Computed values

r²SCAN+rVV10 gives a substitutional Cl impurity (ClC) in rhombohedral graphite (C) in R-3m, rhombohedral (6.25% Cl substitution) (remark: doubtful: the cell's symmetry or starting geometry may have kept it from a lower structure) an a of 2.454 angstrom, a unit cell dimension c of 12.89 angstrom, an avg. dopant–NN distance (3 neighbors) of 2.531 angstrom and a ΔV<sub>atom</sub>/V<sub>atom</sub> of 28.06 %.